Calculated properties

Compound & Symmetry & System & Method & Substitutional energy [eV] \\
\hline
Hf3Zr3IrSb2 & P31m & Mn substituting for Zr, 1 in 9 & PET-OMat-S (machine-learned potential) & 1.72 \\